[r2SCAN+U shifted to the HSE06 gap] trigonal SrNiOsO6 (#149): computed onset above band gap = 0.04 eV, onset of direct absorption at 10 per μm = 1.79 eV, direct absorption at 589 nm = 15 per μm, efficiency of an ideal solar cell 0.5 μm thick by direct absorption = 31.2 %
[r2SCAN] cubic Hf6Al2N (#225): plasma frequency = 2.19 eV, rms Fermi velocity = 1.91 ×10⁵ m/s, resistivity times mean free path = 21.2 ×10⁻¹⁶ Ω m²
[r2SCAN] tetragonal Ca2In9Sn (#123): states at the Fermi level = 0.41 per eV per atom
[r2SCAN] monoclinic Na2PbMgO4 (#10): distance to the next valence band = 0.07 eV
[r2SCAN] hexagonal CaIr2Ga9 (#191): states at the Fermi level = 0.15 per eV per atom
[r2SCAN] tetragonal sodium thioantimonate: electron mass (in the ab plane) = 1.1 m_e, electron mass (along c) = 1.0 m_e
[r2SCAN] orthorhombic SmNiGa (#62): plasma frequency = 3.09 eV, rms Fermi velocity = 3.39 ×10⁵ m/s, resistivity times mean free path = 18.8 ×10⁻¹⁶ Ω m², lowest plasma frequency = 2.86 eV, highest plasma frequency = 3.21 eV, resistivity times mean free path along best axis = 17.6 ×10⁻¹⁶ Ω m²
[r2SCAN+rVV10] orthorhombic AgMnTe2 (#72): volume = 27.5 Å³ per atom
[r2SCAN] orthorhombic MgAgZn2 (#59): absorption of a small sphere in water (400 to 700 nm) = 8.0 μm²/μm³, absorption of a small sphere in water (700 to 1350 nm) = 4.0 μm²/μm³
[r2SCAN] monoclinic LaAu11Ga (#12): nearest neighbours (Au–Ga) = 2.56 Å, nearest neighbours (Au–Au) = 2.75 Å, nearest neighbours (La–Au) = 3.34 Å
[r2SCAN] tetragonal ZrTiAgAu (#99): electrons per atom (filled shells, Au 5d) = 9.6, band centre from the Fermi level (filled shells, Au 5d) = -5.17 eV
[r2SCAN + SOC] monoclinic Y2NBr2Cl (#12): r2SCAN gap with the coupling = 2.24 eV
[r2SCAN] tetragonal Ni9Zn2Al (#123): field gradient Vzz (Zn) = 0.20 ×10²¹ V/m², field gradient's asymmetry (Zn) = 0.00, quadrupole coupling size (Zn) = 0.598 MHz, highest NQR line (Zn) = 0.179 MHz, field gradient Vzz (Al) = -0.18 ×10²¹ V/m², field gradient's asymmetry (Al) = 0.00
[r2SCAN+rVV10] monoclinic Ga2ZrCl6 (#14): mean Bader basin volume (Ga) = 22.8 Å³, mean Bader basin volume (Zr) = 11.6 Å³, mean Bader basin volume (Cl) = 30.2 Å³
[r2SCAN] NbPdS2 (P63/mmc): mean Bader basin volume (Pd) = 21.2 Å³, mean Bader basin volume (Nb) = 12.7 Å³, mean Bader basin volume (S) = 19.0 Å³
[r2SCAN+rVV10 shifted to the HSE06 gap] VS2Br2 (P-1): computed onset above band gap = 0.10 eV, onset of direct absorption at 10 per μm = 3.11 eV, direct absorption at 589 nm = 0.00 per μm, efficiency of an ideal solar cell 0.5 μm thick by direct absorption = 10.1 %
[r2SCAN] monoclinic Sr4Ir3C5 (#12): interband ε2 (0.5 eV) = 24, interband ε2 (0.75 eV) = 8.1, interband ε2 (1 eV) = 8.1, interband ε2 (1.25 eV) = 8.0, interband ε2 (1.5 eV) = 6.1, interband ε2 (2 eV) = 6.4
[r2SCAN] orthorhombic Y3Ir4P4 (#71): permittivity at 633 nm (ε1) = 8.5, permittivity at 633 nm (ε2) = 15
[r2SCAN] tetragonal Y4PtZn3 (#123): absorption of a small sphere in water (400 to 700 nm) = 19 μm²/μm³, absorption of a small sphere in water (700 to 1350 nm) = 7.0 μm²/μm³
[r2SCAN] tetragonal Ta4Mo3 (#139): formation energy = -0.18 eV per atom
[r2SCAN] monoclinic SrMg3Ge2 (#12): elastic constant (C46) = -7.6 GPa
[r2SCAN+rVV10 shifted to the HSE06 gap] orthorhombic ScTeI (#59): refractive index at 589 nm (along a) = 3.48, refractive index at 589 nm (along b) = 3.55, refractive index at 589 nm (along c) = 2.87
[r2SCAN] Y2NiZn (Amm2): colour CIELAB (L*) = 80, colour CIELAB (a*) = -1, colour CIELAB (b*) = 2, colour CIELAB (C*) = 2
[r2SCAN+rVV10] monoclinic SrIBr2 (#12): field gradient Vzz (Sr) = 1.40 ×10²¹ V/m², field gradient's asymmetry (Sr) = 0.25, quadrupole coupling size (Sr) = 10.3 MHz, highest NQR line (Sr) = 1.71 MHz, field gradient Vzz (I) = 133 ×10²¹ V/m², field gradient's asymmetry (I) = 0.11